First-principles data

| Crystal | Space group | System | Functional | Remark | Result |
|---|---|---|---|---|---|
| a single H adatom on Rh(110) | - | - | transition-state theory on PBEsol | the same calculation in r2SCAN+rVV10 missed its lab check on barriers | single-path hopping rate in the most favourable direction at 25 °C 1.7e+11 s⁻¹; single-path hopping rate in the most favourable direction at 100 °C 4.2e+11 s⁻¹ |
| bixbyite In₂O₃(111) with a bridging hydroxyl coverage of 3.4 OH/nm² | - | reaction O-H* + InMe2(dmp) → O-InMe2* + NMe2Pr (first ligand exchange; dmp = 3-dimethylaminopropyl), slab model with a 1.78 nm² lateral cell | r2SCAN+rVV10 | - | Bader net atomic charge on the reacting H atom, transition state 0.41 e; Bader net atomic charge on the reacting In atom, transition state 1.49 e; Bader net atomic charge on the reacting C atom, transition state -0.31 e; Bader net atomic charge on the reacting N atom, transition state -1.05 e |
| clean (001) face of HfO₂ in the monoclinic phase | - | C atom (in C4F4; bonded to 2 C, and to Hf of the surface) of reacted hexafluorobutadiene (split into C4F4 (on Hf and O) and 2 × F (on Hf)), adsorbate coverage of 0.95 per nm² | r2SCAN+rVV10 | the surface is metastable, as it has a lower form; other products may be lower | C-C bond length (min) 1.34 Å; C-C bond length (max) 1.49 Å; interatomic distance of the C-Hf bond (adsorbate to substrate) 2.34 Å; height h above the top non-H atom of the adsorbate-free slab 0.7 Å |
| wurtzite GaN | P63mc | Cd on Ga's site next to Fe on Ga's site, charge -1, spin 5/2, about Cs symmetry | HSE06 hybrid DFT | - | total spin-up minus spin-down population of the Cd atoms 0.01 electrons; total spin-up minus spin-down population of the Fe atoms 4.11 electrons; total spin-up minus spin-down population of the Ga atoms 0.10 electrons; total spin-up minus spin-down population of the N atoms 0.77 electrons |